First-principles data

inward diffusion of N at the Si-terminated C54-TiSi2(111) surface, axes a < b < c, 1.5 N atoms/nm², from its most stable site up to 2.15 Å deep to that 2.15 to 4.3 Å deep | RPBE on rescaled rev-vdW-DF2 geometries (remark: not checked against measurements; the clean surface is partly reconstructed; not the effective barrier, as the route passes a lower minimum that would trap the atom) | energy of the saddle point relative to the starting site, without zero-point energy: 1.34 eV
the reaction RuCl2(CO)3* + O* → RuCl2(CO)2* + CO2* on Ru(0001) precovered with 10.1 O per nm², 1.59 nm² cell | rev-vdW-DF2 (remark: this method missed its lab check on clean surfaces' barriers; the barrier may be too high, as the path starts above the reactants' lowest state; the barrier may be too low, as DFT didn't follow the whole path; a lower path may have been missed; DFT didn't follow the whole path) | energy barrier measured from the isolated adsorbed reactants: 2.05 eV
monoclinic HfO<sub>2</sub>, (Mg<sub>Hf</sub> + V<sub>O</sub>) complex, O site in a shell of 4 Hf, mean radius 2.20 Å, charge states -1 and -2 with net moments of 1 μB and 0 μB respectively, the -1 state being metastable | DD-r2SCAN (remark: the host also self-traps holes; such values missed their lab check) | 0 K emission peak width (FWHM) for capture of a VBM hole by the -2 charge state: 0.49 eV
Ar at the Σ5 (310)[001] symmetric tilt grain boundary in fcc Cu, one solute atom per 0.81 nm² | GGA-PBEsol (remark: only its sign in r2SCAN was checked against measurements) | Rice-Wang embrittlement energy per solute atom, signed negative for embrittlers and positive for cohesion enhancers, solute not redistributed after cleavage: -3.63 eV